Formula; Symmetry; System; Theory; Remark; Density of electronic states g(E) within roughly 0.2 eV on either side of the Fermi level [states/eV per atom]
NiAg2Cu3; C2/m; (100) surface plane, t_film = 15.9 Å; r2SCAN; -; 0.446
Sb; -; (0001) film, about 11 Å thick, with As for the outermost Sb; PBE; doubtful; 0.158
CoNiSi2; P21; -; PBE; -; 0.402
HfWCo; Fmmm; -; PBEsol; -; 0.791